Computed values

Calculations on Ca₂MgAu (P4/mmm, #123) with DFT-PBEsol yield a compression modulus of 34 GPa. Calculations on Cr₈Ru (I4/mmm, #139) with DFT (r2SCAN) yield a compression modulus of 283 GPa. With MACE-MPA-0 (machine-learned potential), we obtain for Ta₃Mn₃Co₃Al₂Ga (Imm2, #44) a compression modulus of 212 GPa. With SevenNet-l3i5 (machine-learned potential), we obtain for MgNi₆Ga₈ (R-3, #148) a compression modulus of 111 GPa. With MACE-MPA-0 (machine-learned potential), we obtain for Mg₂ZnCdS₃Se (Amm2, #38) a compression modulus of 53 GPa. Calculations on HfTaNbWSi₂ (Cm, #8) with PET-OMAD-S (machine-learned potential) yield a compression modulus of 180 GPa. With SevenNet-0 (machine-learned potential), we obtain for MgCdZnS₃ (Cm, #8) a compression modulus of 58 GPa. With DFT-PBEsol, we obtain for MgZnSe2 (Pmn21) a compression modulus of 55 GPa. With PET-MAD-S 1.6 (machine-learned potential), we obtain for In₃AlGa₂P₆ (Cm, #8) a compression modulus of 71 GPa. Calculations on Ag₃HfF₇ (Cm, #8) with DFT-PBEsol yield a compression modulus of 40 GPa. With DFT-PBEsol, we obtain for Ca3Mg3In2 (P-62m) a compression modulus of 32 GPa. With PET-OMat-S (machine-learned potential), we obtain for Zr₂GaSe₃S (C2/m, #12) a compression modulus of 32 GPa. Calculations on BaEuH₂Cl₂ (Imma, #74) with DFT (r2SCAN) yield a compression modulus of 39 GPa. Calculations on TiCo₆Al₅ (Cmmm, #65) with MACE-MPA-0 (machine-learned potential) yield a compression modulus of 190 GPa. Calculations on BaSr₃Se₃Te (Immm, #71) with DFT-PBEsol yield a compression modulus of 41 GPa. Calculations on TaMo₃Se₈ (Pm, #6) with rVV10 yield a compression modulus of 50 GPa.